CaMgOS (P63mc) by DFT-PBEsol → volume per atom 17.8 Å3/atom